Computed values

compound; space group; case; theory; remark; defect formation energy [eV]
Mo1 S6 Se2 W3; P-6m2; neutral vacancy on the tungsten sublattice (next to 6 S), 36-atom supercell, referenced to the pure elements; r2SCAN; doubtful: it includes the strain energy of another functional's geometry; 5.85
Al2 Mg2 Se3 Te2; P-3m1; neutral vacancy on the tellurium sublattice, 63-atom supercell, referenced to the pure elements; optB88-vdW; doubtful: it includes the strain energy of another functional's geometry; 2.59
In1 La2 Rh4 Sn3; P-4m2; neutral indium on the tin site (4-fold site), 30-atom supercell, referenced to the pure elements; PET-MAD-S 1.6 (machine-learned potential); -; 0.39
S3 Se5 Ta1 W3; Cm; neutral vacancy on the selenium sublattice (site 1 of 5), 24-atom supercell, referenced to the pure elements; optB88-vdW; doubtful: it includes the strain energy of another functional's geometry; 3.08
KAg2SbSe4; I-42m; neutral Ag vacancy, 32-atom cell, from the pure elements; r2SCAN; -; 0.44
Pt1 S4 Se3 Y8; R-3m; neutral selenium on the sulfur site (site 1 of 2), 64-atom supercell, referenced to the pure elements; MACE-MPA-0 (machine-learned potential); -; 0.34
Ga4 In4 Se1 Te7; Pm; neutral vacancy on the gallium sublattice (site 1 of 4), 32-atom supercell, referenced to the pure elements; r²SCAN+D3(BJ); -; 1.85
Cu6 Nb1 Te8 W1; P-4m2; neutral vacancy on the copper sublattice (site 2 of 3), 32-atom supercell, referenced to the pure elements; PET-OMAD-S (machine-learned potential); -; 0.53
Cd7 Hg1 S6 Te2; P3m1; neutral cadmium self-interstitial, 48-atom supercell, referenced to the pure elements; r²SCAN+D3(BJ); -; 1.75
Cd1 O4 U1; Cmmm; neutral vacancy on the uranium sublattice, 24-atom supercell, referenced to the pure elements; PBEsol; -; 20.13
Pb7 S3 Se4; C2/m; neutral selenium on the sulfur site (site 2 of 2), 28-atom supercell, referenced to the pure elements; HSE06; doubtful: it includes the strain energy of another functional's geometry; -0.14
Ga2 S1 Se1; -; neutral sulfur on the gallium site (next to 1 Ga, 2 S and 1 Se) in a sheet, 32-atom supercell, referenced to the pure elements; r2SCAN; -; 2.99
C2 Mo3 N2 Ti1; P3m1; neutral interstitial hydrogen atom, 32-atom supercell, referenced to the pure elements; PET-OMat-S (machine-learned potential); -; 0.16
Al1 Ga6 N3 P4; R3m; neutral vacancy on the nitrogen sublattice (site 2 of 3), 56-atom supercell, referenced to the pure elements; SCAN+rVV10; doubtful: it includes the strain energy of another functional's geometry; 2.85
Pb4 Se1 Te3; Cmmm; neutral vacancy on the lead sublattice (next to 2 Se and 4 Te), 32-atom supercell, referenced to the pure elements; PBEsol; -; 2.13
Ca6 S5; C2/m; neutral vacancy on the sulfur sublattice (site 2 of 3), 33-atom host supercell, S-rich regime; r²SCAN+D4; -; 5.50
Cd2Hg3ZnSe6; P3m1; neutral Li interstitial, 36-atom cell, from the pure elements; HSE06; doubtful: it includes the strain energy of another functional's geometry; -0.21
Pb7 Se4 Te3; Immm; neutral vacancy on the tellurium sublattice (site 1 of 2), 28-atom supercell, referenced to the pure elements; r²SCAN+SOC; doubtful: it includes the strain energy of another functional's geometry; 1.94
As2 Sc1 Y2; P4/mbm; neutral vacancy on the yttrium sublattice, 30-atom supercell, referenced to the pure elements; LDA; doubtful: it includes the strain energy of another functional's geometry; 2.81
TiSi2C3; Cm; neutral C vacancy (site 2 of 6), 48-atom cell, from the pure elements; LDA; doubtful: it includes the strain energy of another functional's geometry; 2.58
Cd1 Lu1 Ni4; F-43m; neutral vacancy on the lutetium sublattice, 24-atom supercell, referenced to the pure elements; PBEsol; -; 4.28
CsNiBr3 (cesium nickel tribromide); P6_3/mmc; neutral interstitial hydrogen atom, 30-atom supercell, referenced to the pure elements; HSE06; doubtful: it includes the strain energy of another functional's geometry; 1.35
Ag8 Sc1 Zn4; C2/m; neutral vacancy on the silver sublattice (12-fold site), 26-atom supercell, referenced to the pure elements; r2SCAN; -; 0.77
Ag1 La2 Ni4 P3; P-4m2; neutral silver on the nickel site (site 1 of 3), 30-atom supercell, referenced to the pure elements; PBEsol; -; 1.21